First-principles data

When the (10-10) surface of Ba3SrNb2O9 (space group P63/m) (ending in 2 Ba (out of Ba2Nb2) over 2 O, O, O, 2 Nb (out of Ba2Nb2) and 2 O) is calculated with DFT (r2SCAN), the surface energy γ is 0.97 J/m².

When C at the O position (C_O) in BaAg2O2 (space group I41/amd) is calculated with hybrid DFT (HSE06) (remark: further charges may be stable), the (3+/2+) level relative to the valence band maximum is 0.62 eV, the (3+/2+) level's depth below the conduction band minimum is 2.44 eV, the (2+/+) level relative to the valence band maximum is 0.80 eV, the (2+/+) level's depth below the conduction band minimum is 2.25 eV, the (+/0) level relative to the valence band maximum is 1.38 eV and the (+/0) level's depth below the conduction band minimum is 1.68 eV.

We ran r2SCAN+rVV10 on a neutral vacancy on the In sublattice (V_In) in luzonite-type In0.75Ga0.25As (space group P-43m) (In-rich) and found that its formation energy of the unrelaxed defect is 4.13 eV.

When a neutral vacancy on the Cr sublattice (V_Cr) in Sc2CrFe3 (space group P63/mmc) (Cr-rich) is calculated with DFT (r2SCAN), the formation energy of the unrelaxed defect is 1.71 eV and the ΔM_tot is 1.3 μB.

We ran DFT (r2SCAN) on the (1 0 1) face of FePd3Pt4 (space group I4/mmm) (terminated by half a layer of Fe over Pt) and found that its displacement of surface iron atoms away from the middle of the slab is -0.27 Å.

When a neutral vacancy on the H sublattice (V_H) in K3PtH5 (space group P4/mbm) (site 2b at 0 0 0.5, H-rich) is calculated with DFT (r2SCAN), the E_f is 1.14 eV.

When trirutile-type Bi2MgO6 is calculated with DFT (r2SCAN), the shortest Mg–O bond length is 2.08 Å and the shortest Bi–O bond length is 2.10 Å.

We ran DFT (r2SCAN) on the (0001) surface of Sr3Co(CN)3 (space group P63/m) (ending in Sr3Co(CN)3 over Sr3Co(CN)3) and found that its offset of occupied surface levels above the VB edge is 0.53 eV, its empty surface state depth below EC is 0.13 eV and its tensile surface stress τ averaged over in-plane directions is 1.0 N/m.

When the (1110) face of ordered Mg0.4Zn0.6Se0.2S0.8 (space group I-4m2) (terminated by Mg2Zn3SeS4 over Mg2Zn3SeS4, from the bulk band edges) is calculated with DFT (r2SCAN), the E_vac − E_CBM is 3.45 eV.

When F on O's site in pyrochlore Y2Ge2O7 (space group Fd-3m) (site 48f at 0.42 0.12 0.12) is calculated with hybrid DFT (HSE06) (remark: further charges may be stable), the (+/−) level relative to the valence band maximum is 5.04 eV and the (+/−) level's depth below the conduction band minimum is 0.15 eV.

When a vacancy on the F sublattice (V_F) in ZnRhF5 (space group C2/c) (site 4e at 0 0.12 0.25, in the growth that favours it most) is calculated with r2SCAN with HSE06 band edges, the defect formation enthalpy with the Fermi energy at midgap is 1.27 eV.

When the (1 0 0) face of Li2O (space group Pnma) (terminated by Li over Li and 2 O, from the bulk band edges) is calculated with DFT (r2SCAN), the E_vac − E_CBM is -2.76 eV.

When the Cd–vacancy complex (Cd_Ga–V_N) in GaN is calculated with hybrid DFT (HSE06), the pairing energy ((Cd_Ga-V_N)^{2+} formed from Cd_Ga^{0} + V_N^{2+}, energy released on pairing) is 2.16 eV and the pairing energy ((Cd_Ga-V_N)^{0} formed from Cd_Ga^{-} + V_N^{+}, energy released on pairing) is 1.77 eV.

When the (1 0 -1) face of PrVO3 (space group P21/c) (terminated by 2 O over O) is calculated with r2SCAN+U, the average surface energy is 1.51 J/m² and the mean tensile surface stress averaged over in-plane directions is 1.6 N/m.

When the (1 0 0) face of ordered Ba0.875Sr0.125TiO3 (space group I4mm) (terminated by Ba7SrO8 over Ti8O16 and, on the other side, terminated by Ti8O16 over Ba7SrO8) is calculated with DFT (r2SCAN), the average surface energy is 1.14 J/m², the offset of occupied surface levels above the VB edge is 0.81 eV and the mean tensile surface stress averaged over in-plane directions is 2.0 N/m.

We ran r2SCAN with HSE06 band edges on a vacancy on the Mg sublattice (V_Mg) in high-temperature clinoenstatite (MgSiO3) (space group C2/c) (site 4e at 0 0.74 0.25, in the growth that favours it most) and found that its E_form at the VBM (q = +2) is 2.76 eV, its E_form at the VBM (q = -1) is 4.97 eV and its E_form at the VBM (q = -2) is 7.78 eV.